According to r2SCAN meta-GGA, TiSi₃O₈ (Pmmm) has a lowest optical phonon at the zone centre (negative if imaginary) of 152.1 cm⁻¹, a mean lattice thermal conductivity at 300 K of 28.09 W/(m K) and a mean lattice thermal conductivity at 300 K with a single isotope of each element of 28.36 W/(m K).